DFT results

| Formula | Symmetry | Case | Method | Remark | Result | experiment |
|---|---|---|---|---|---|---|
| TiIr | Cmmm | - | vdW-DF-C09 | - | lowest ω_opt(Γ) (< 0 if imaginary) 96.41 cm-1 | - |
| Sn2Ge3S2Se3 | R3m | -2.25% uniaxial strain along [0001] | r2SCAN meta-GGA | - | atomic volume 24 Å3/atom | - |
| BaSrIr4Ge4 | Cmmm | - | DFT (PBEsol) | - | formation enthalpy -0.6 eV per atom | - |
| Rb4AlGa3Si2Ge2 | Imm2 | - | HSE06 hybrid DFT | - | calculated band-gap energy 0.5 eV | - |
| Ti6InSn | P-6m2 | - | DFT (PBEsol) | - | incompressibility 122 GPa | - |
| Ta2VCN2 | Cm | - | DFT (PBEsol) | without LO-TO splitting | top zone-centre optical mode 687 cm-1 | - |
| strontium acetylide (SrC2) | P4_2/mnm | - | r²SCAN+rVV10 | - | lowest ω_opt(Γ) (< 0 if imaginary) -79.05 cm-1 | - |
| TiCu2Ag | P4mm | - | MACE-MPA-0 (machine-learned potential) | - | incompressibility 106 GPa | - |
| baddeleyite titanium(IV) oxide | - | ε_biax = +3% in the (001) plane | B3PW91 | - | calculated minimum direct band gap 4.155 eV | unstrained TiO2 (anatase, I41/amd): smallest direct gap 3.5 eV |
| YHfIr2Al | I-4m2 | in the YTiIr2Al lattice | r2SCAN meta-GGA | - | mean density of states in a window of roughly ±0.2 eV centred on E_F 0.629 states/eV per atom | - |
| Ge3HfO8 | C2/m | - | PET-OMAD-S (machine-learned potential) | without LO-TO splitting | top zone-centre optical mode 797 cm-1 | - |
| BaCa3ZnTe5 | Cm | - | DFT (PBEsol) | - | atomic volume 32 Å3/atom | - |
| WHfSe3Te | P3m1 | - | rVV10 | without LO-TO splitting | top zone-centre optical mode 267 cm-1 | - |
| Cs4OI2 | I4/mmm | - | PET-OMAD-S (machine-learned potential) | - | atomic volume 45 Å3/atom | - |
| Bi2OS2 | P4/nmm | - | DFT-LDA | - | lowest ω_opt(Γ) (< 0 if imaginary) 24.68 cm-1 | - |
| Sc2PbTiO6 | R3 | under biaxial strain of +3.6% in the (0001) plane, other dimensions fixed | SOGGA | - | calculated minimum direct band gap 2.626 eV | - |
| LiCuSc2S4 | I-42m | - | SevenNet-0 (machine-learned potential) | - | atomic volume 22 Å3/atom | - |
| SrCaAl | P4/nmm | in the SrCaZn lattice | r2SCAN meta-GGA | - | mean NN distance 3.263 Å; average distance from the Al site to its 9 nearest neighbors 3.427 Å | - |
| Be2Zn3CdS4Te2 | P1 | - | DFT (PBEsol) | - | atomic volume 21 Å3/atom | - |
| Pb2AlTaO6 | R-3 | - | HSE06 hybrid DFT | - | calculated band-gap energy 3.8 eV | - |
| Al4HfZrN4 | P2/m | - | RPA@r²SCAN | - | formation enthalpy -1.0 eV per atom | - |
| Zr3Ti3Ge2P | P-62m | - | MACE-MPA-0 (machine-learned potential) | - | incompressibility 145 GPa | - |
| YTaB4 | P6/mmm | in the YVB4 lattice | DFT (PBEsol) | - | mean density of states in a window of roughly ±0.2 eV centred on E_F 0.137 states/eV per atom; direction-averaged Drude plasma frequency 4.693 eV; free-carrier plasma energy in the ab plane 5.126 eV; unscreened plasma frequency along c 3.675 eV; orientation-averaged ρλ product 17.94 10⁻¹⁶ Ω m²; resistivity–mean free path product in the basal plane 15.07 10⁻¹⁶ Ω m² | - |
| Au5Si | P-62m | - | SOGGA11 | - | atomic volume 17 Å3/atom | - |